Formula & Space group & Theory & Remark & Enthalpy of mixing ΔH$_{mix}$ from the P2 end members TiSiO$_{4}$ and SnSiO$_{4}$ [meV atom⁻¹] \\
\hline
Ti2SnSi3O12 & P1 & HSEsol & doubtful: it includes the strain energy of another functional's geometry & -2.396 \\
Sn$_{2}$TiSi$_{3}$O$_{12}$ & P2, No. 3 & PBE+U & doubtful: it includes the strain energy of another functional's geometry & -3.782 \\